Computed values

Q: What does r²SCAN+rVV10 give for the (001) surface of Na2Sb3Te6 (C2/m)?
A: The surface energy is 0.34 J/m².

Task: estimate the r2SCAN result for Y6Bi17FeO36 (P1) (remark: the magnetic order is undecided).
Answer: largest atomic moment 3.62 μB, magnetisation 0.06 T and lead of parallel spins over the best other order 0.0 meV per magnetic atom

Task: estimate the r²SCAN+rVV10 result for the (110) surface of AgUF6 (P42/mcm).
Answer: surface energy 0.30 J/m²

Task: estimate the HSE06 with spin-orbit coupling where it matters, at 300 K result for CaB2C6 (Fmm2).
Answer: density-of-states mass of the electrons in HSE06 0.55 mₑ

Q: What does r2SCAN give for the neutral point defect V_Mn in cubic BMn2Pt6 (Fm-3m) (Mn-rich)?
A: The formation energy is 2.70 eV.

Task: estimate the r²SCAN+rVV10 result for a monoclinic SeTeTi(001) slab (P2_1/m).
Answer: surface energy 0.17 J/m²

Q: What does r2SCAN give for the (11-26) surface of CaZrO3 (R3c)?
A: The surface energy is 1.53 J/m².

Q: What does r2SCAN give for the (013) surface of Ba2SrPd (Immm)?
A: The work function is 2.26 eV.

Q: What does r²SCAN, harmonic give for hexagonal Ga2Pd3Y (P6/mmm)?
A: The lowest optical phonon at Γ (negative if imaginary) by r2SCAN is -40 cm⁻¹, the highest phonon at Γ without the LO shift by r2SCAN is 256 cm⁻¹, the lowest phonon among the waves that double the cell (negative if imaginary) by r2SCAN is -44 cm⁻¹, the most imaginary phonon (negative, or 0 if there is none) by r2SCAN is -44 cm⁻¹ and the top of the phonon spectrum by r2SCAN is 295 cm⁻¹.

Q: What does DD-RSH-CAM with spin-orbit coupling give for hexagonal InO3Y (P6_3cm)?
A: The calculated excess of the least direct gap over the band gap by DD-RSH-CAM is 0.30 eV.

Task: estimate the r2SCAN result for orthorhombic Ag3S4Sb (Pmn2_1).
Answer: formation energy -0.18 eV per atom

Task: estimate the DD-r²SCANH with spin-orbit coupling result for Ag2BeGeS4 (I-4).
Answer: excess of the least direct gap over the band gap by DD-r2SCANH 0.00 eV

Q: What does HSE06 give for BaMg2Bi2 (P-3m1)?
A: The calculated least direct gap is 1.12 eV.

Q: What does r²SCAN, averaged at 300 K, over all directions give for hexagonal AgCuGa2O4 (P-6m2)?
A: The mean hole mass is 3.22 mₑ.

Task: estimate the HSE06 result for tetragonal K2O4U (I4/mmm).
Answer: calculated least direct gap 4.09 eV

Q: What does r²SCANh give for monoclinic Ga7Nb8O32Sc (Cm)?
A: The calculated band gap with spin-orbit coupling is 4.89 eV, the density is 4.95 g/cm³ and the energy above competing phases is 8 meV/atom.

Task: estimate the r2SCAN result for cubic Al4Fe (Im-3m).
Answer: calculated band gap 0.00 eV

Task: estimate the r2SCAN result for orthorhombic CoO6Y3 (Cmc2_1).
Answer: net magnetic moment 0.40 μB per atom

Q: What does r2SCAN give for FeCuAl (P4/nmm)?
A: The elongation of the equilibrium shape is 1.02, the flatness of the equilibrium shape is 1, the share of the equilibrium shape on its main form of face is 33 %, the mean surface energy of the equilibrium shape is 1.81 J/m², the formation energy of a 5 nm particle is -0.026 eV per atom and the sphericity of the equilibrium shape is 0.94.

Task: estimate the HSE06 result for monoclinic GdLu3S6 (P2_1/m).
Answer: calculated band gap 1.77 eV

Q: What does r²SCAN+rVV10 give for the (32-51) surface of Ta6Nb (R-3)?
A: The work function is 4.33 eV.

Task: estimate the HSE06 result for TbGa3(BO3)4 (R32) (remark: 4f moments left out).
Answer: net magnetic moment 0.00 μB per atom

Q: What does r2SCAN give for monoclinic CoLi6Ni9O20 (C2/m)?
A: The formation energy is -1.36 eV per atom.

Q: What does r2SCAN give for trigonal AgO6SbTe (P-31c)?
A: The net magnetic moment is 0.00 μB per atom.

Q: What does r2SCAN give for a cubic OZr4(111) slab (Pm-3m)?
A: The surface energy is 1.81 J/m².

Q: What does r2SCAN give for Cu2O (Fm-3m) (no spin)?
A: The formation energy is 0.06 eV per atom.
Experimentally, Cu2O (Pn-3m) has a formation enthalpy of -39.8 kcal/mol (298 K).

Q: What does r2SCAN give for Ce3Cu4Ge4 (Immm) (remark: the magnetic order is undecided)?
A: The net magnetic moment is 0.00 μB per atom.

Q: What does r2SCAN give for tetragonal AgCsSn3 (I4mm)?
A: The formation energy is -0.14 eV per atom.

Task: estimate the the study of adsorption in HSE06 (starting from r²SCAN's structures) result for a tetragonal MoPdZr2(001) slab (P4/mmm).
Answer: adsorption energy of CO by HSE06 -3.154 eV

Task: estimate the r2SCAN result for hexagonal PaPt3 (P6_3/mmc).
Answer: net magnetic moment 0.00 μB per atom

Q: What does r2SCAN give for a trigonal N36NiW17Zn18(10-11) slab (P3m1) (no spin) (remark: may be polar)?
A: The surface energy is 2.05 J/m².

Task: estimate the the study of adsorption in HSE06+D4 (starting from r²SCAN's structures) result for a scheelite-type CaMoO4(001) slab (I4_1/a).
Answer: adsorption energy of CO by HSE06+D4 -0.37 eV